Calculated properties

r²SCAN gives a defect pair of a carbon atom occupying an oxygen lattice site and hydrogen at an interstitial site in cubic indium sesquioxide (charge -1, C1 symmetry, local vibrational mode: the highest of 4, mainly a stretch of C-H) an isotope shift of the harmonic wavenumber (D in place of the defect's H) of -811.9 cm-1, a harmonic H/D wavenumber ratio (D in place of the defect's H) of 1.364 and an isotope shift of the harmonic wavenumber (¹³C in place of ¹²C at the defect's C) of -8.6 cm-1.

r²SCAN gives a defect pair of an aluminum atom occupying a silicon lattice site and a native carbon interstitial in 4H-carborundum (4H polytype, charge 0, Cs symmetry, local vibrational mode: the 2nd highest of 2, in a phonon gap) (remark: its lab check passed, but had no case like this) an isotope shift of the harmonic wavenumber (¹³C in place of ¹²C at the defect's C) of -6.1 cm-1.

r²SCAN gives a defect pair of a sulfur atom occupying a nitrogen lattice site and a native nitrogen interstitial in gallium(III) nitride (charge 0, Cs symmetry, local vibrational mode: the 2nd highest of 4) an isotope shift of the harmonic wavenumber (¹⁵N in place of ¹⁴N at the defect's N) of -21.1 cm-1.

r²SCAN gives a defect pair of a carbon atom occupying a silicon lattice site and a hafnium atom occupying a silicon lattice site in beta-trisilicon tetranitride [P63/m] (charge +1, C1 symmetry, local vibrational mode: the 2nd highest of 3) an isotope shift of the harmonic wavenumber (¹³C in place of ¹²C at the defect's C) of -30.7 cm-1.

r²SCAN predicts that Ba on Hf's site next to N on O's site in monoclinic HfO2 [P21/c] (charge +2, at a 3-fold site of O, C1 symmetry, local vibrational mode: the 2nd highest of 2, an asymmetric O-N-O stretch) (remark: its lab check passed, but had no case like this) has an isotope shift of the harmonic wavenumber (¹⁵N in place of ¹⁴N at the defect's N) of -14.4 cm-1 and an isotope shift of the harmonic wavenumber (¹⁸O in place of ¹⁶O at an O 1.39 Å from the defect's N) of -14.2 cm-1.

r²SCAN gives B on Mg's site next to interstitial H in MgO [Fm-3m] (charge +2, Cs symmetry, local vibrational mode: the 2nd highest of 7, mainly a stretch of O-B) (remark: its lab check passed, but had no case like this) an isotope shift of the harmonic wavenumber (D in place of the defect's H) of -5.5 cm-1, a harmonic H/D wavenumber ratio (D in place of the defect's H) of 1.005, an isotope shift of the harmonic wavenumber (¹⁰B in place of ¹¹B at the defect's B) of 42.6 cm-1 and an isotope shift of the harmonic wavenumber (¹⁸O in place of ¹⁶O at an O 1.40 Å from the defect's B) of -9.8 cm-1.

r²SCAN gives a defect pair of a tin atom occupying a gallium lattice site and hydrogen at an interstitial site in beta-gallia (charge 0, at a 6-fold site of Ga, Cs symmetry, local vibrational mode: the 2nd highest of 3) an isotope shift of the harmonic wavenumber (D in place of the defect's H) of -430.6 cm-1 and a harmonic H/D wavenumber ratio (D in place of the defect's H) of 1.392.

r²SCAN predicts that a defect pair of carbon at an interstitial site and hydrogen at an interstitial site in elemental silicon (charge +1, Cs symmetry, local vibrational mode: the 2nd highest of 7, a bend or wag of H across its bond to C) has an isotope shift of the harmonic wavenumber (¹³C in place of ¹²C at the defect's C) of -2.3 cm-1.